Simulation summary

crystal  theory  work of interfacial separation [J/m2]  minimum interfacial distance [Å]  interfacial dipole shift [eV]
cubic RbF(100) covered by monoclinic Cu₂SiSe₃(010)  r2SCAN+rVV10  0.16  3.49  0.12